Simulation summary

| Formula | Space group | Case | measured | Theory | Remark | Result |
|---|---|---|---|---|---|---|
| Pb3Bi2O8 | C2/m | - | - | DFT-r2SCAN | - | field gradient Vzz (Bi) -25.5 ×10²¹ V/m²; field gradient's asymmetry (Bi) 0.74; quadrupole coupling size (Bi) 261 MHz; highest NQR line (Bi) 41.5 MHz |
| Rb₂ThTe₃ | C2/m | - | - | r2SCAN+rVV10 | - | formation energy -1.46 eV per atom |
| Li3BN2 | P21/c | - | density 1.74 g/cm³ (β, monoclinic, experimental density) | DFT-r2SCAN | - | shear modulus 37.1 GPa; Young's modulus 93.6 GPa; Poisson ratio 0.26; density 1.78 g/cm³; hydrostatic bulk modulus 63.8 GPa; universal anisotropy index 1.9 |
| Y₂PI₂ | P3̄m1 | - | - | r2SCAN+rVV10 | - | formation energy -1.77 eV per atom |
| Na₂UO₃(TeO₃) | R3 | - | - | r2SCAN shifted to the HSE06 gap | - | calculated onset above band gap 0.65 eV; onset of direct absorption at 10 per μm 3.18 eV; direct absorption at 589 nm 0.00 per μm; efficiency of an ideal solar cell 0.5 μm thick by direct absorption 7.0 % |
| AcCrAsO₆ | C2 | - | - | r2SCAN+U | - | energy above hull 88 meV/atom; density 6.43 g/cm³; formation energy with spin-orbit coupling -2.433 eV/atom |
| MnPd₃Zn | Cmcm | - | - | DFT-r2SCAN | - | resistivity times mean free path along worst axis 19.4 ×10⁻¹⁶ Ω m² |
| AuIn₂PuO₈ | C2/m | - | - | r2SCAN+U | - | sizes of spin moments (with spin-orbit coupling, Pu) 0.99 μB |
| La₃Cu₂ | I4/mmm | - | - | DFT-r2SCAN | - | log moment slope with log volume 1.84; hydrostatic bulk modulus 41.6 GPa |
| ScRhGa4 | Cmcm | - | - | DFT-r2SCAN | - | mean Bader charge (Sc) 1.55 e; mean Bader charge (Rh) -1.22 e; mean Bader charge (Ga) -0.08 e |
| Sc₄AuAsTe₂ | P2/m | - | - | DFT-r2SCAN | - | electrons per atom (filled shells, Sc 3d) 1.9; band centre from the Fermi level (filled shells, Sc 3d) -2.46 eV; electrons per atom (filled shells, Au 5d) 9.5; band centre from the Fermi level (filled shells, Au 5d) -5.30 eV; electrons per atom (filled shells, As 4s) 1.6; band centre from the Fermi level (filled shells, As 4s) -11.35 eV |
| niobium hemicarbide | Pbcn | - | - | DFT-r2SCAN | - | elastic constant (C44) 104 GPa; elastic constant (C55) 126 GPa; elastic constant (C66) 126 GPa |
| Ba7Sr5Mo4N16 | P21 | - | - | r2SCAN with spin–orbit coupling | - | valence spin splitting 0.00 meV; conduction spin splitting 1 meV |
| Pb2SiO4 | P-1 | - | - | DFT-r2SCAN | - | elastic constant (C45) -6.6 GPa; elastic constant (C46) -1.2 GPa; elastic constant (C56) -0.3 GPa |
| Rb2CaCdSb2 | Ibam | - | - | r2SCAN+rVV10 | - | mean Bader charge (Rb) 0.73 e; mean Bader charge (Ca) 1.35 e; mean Bader charge (Cd) 0.24 e; mean Bader charge (Sb) -1.53 e |
| Li3Fe2HP4O14 | P-1 | - | - | r2SCAN+U | - | mean Bader basin volume (Li) 3.2 Å³; mean Bader basin volume (Fe) 11.2 Å³; mean Bader basin volume (H) 1.0 Å³; mean Bader basin volume (P) 2.9 Å³; mean Bader basin volume (O) 16.1 Å³ |
| Co₂Ni₂Ga | R3̄m | - | - | DFT-r2SCAN | - | volume 11.3 Å³ per atom |
| SrMg4Pd2 | P42/mnm | - | - | DFT-r2SCAN | metallic, and in good metals electrons carry most of the heat | bulk over shear modulus 2.39; longitudinal sound speed 4.43 km/s; transverse sound speed 2.30 km/s; mean sound speed 2.57 km/s; Debye temperature 273 K; minimum lattice thermal conductivity 0.64 W/(m K) |
| HgSnBi₂ | R3̄m | 119Sn Mössbauer parameters | - | r2SCAN+rVV10 | - | isomer shift against CaSnO3 or SnO2 (Sn) 2.38 mm/s; quadrupole splitting (Sn) -0.01 mm/s |
| LaZrCu | Cmcm | - | - | DFT-r2SCAN | - | plasma frequency 3.21 eV; rms Fermi velocity 3.33 ×10⁵ m/s; resistivity times mean free path 17.1 ×10⁻¹⁶ Ω m²; lowest plasma frequency 2.00 eV; highest plasma frequency 3.98 eV; resistivity times mean free path along best axis 11.9 ×10⁻¹⁶ Ω m² |
| Ti₆MnIn₂ | P6̄2m | - | - | DFT-r2SCAN | - | field gradient Vzz (Mn) 7.15 ×10²¹ V/m²; field gradient's asymmetry (Mn) 0.01; quadrupole coupling size (Mn) 57.0 MHz; highest NQR line (Mn) 17.1 MHz; field gradient Vzz (In) 17.1 ×10²¹ V/m²; field gradient's asymmetry (In) 0.05 |
| BaIrPd₂In₄ | R3̄m | - | - | DFT-r2SCAN | - | width of hyperbolic range 0.00 eV; mean interband ε2 from 800 to 2500 nm 24 |
| NbPtGa | P6₃/mmc | - | - | DFT-r2SCAN | - | quadrupole coupling size (Ga) 30.5 MHz; highest NQR line (Ga) 15.3 MHz |
| Er₂ReB₆ | Pbam | - | - | DFT-r2SCAN | - | absorption of a small sphere in water (400 to 700 nm) 10 μm²/μm³; absorption of a small sphere in water (700 to 1350 nm) 5.9 μm²/μm³ |